NaYS2 (R-3m) by r2SCAN, averaged at 300 K → mean hole effective mass mh* 1.129 m0
cubic Mg2AgGe (Fm-3m, #225) by r²SCAN → hyperbolic window width ΔE 0.00 eV, CIELAB chroma 2, CIELAB lightness 88, a* (+ red, − green) 1, CIELAB b* 2, lowest principal plasma energy 7.48 eV
trigonal Na2Al2Sb2O7 (P-3m1, #164) by HSE → net magnetic moment μ 0.00 μ_B/atom
monoclinic WOBr3 (C2/m, #12), non-spin-polarized by r²SCAN → heat of formation -1.09 eV atom⁻¹; vs measured: WOBr3 (phase not stated): formation enthalpy = -527 kJ/mol (single crystal)